DFT results

AgSbSr (P-6m2)
functional: GGA-PBEsol
remark: doubtful: two programs disagree under PBEsol
resistivity from phonons at 300 K (along c): 109.4 μΩ cm
electron-phonon coupling constant λ: 0.216

Ge2IrMg4Pd (P-6m2)
functional: r²SCAN
remark: doubtful
resistivity from phonons at 300 K (along c): 395.0 μΩ cm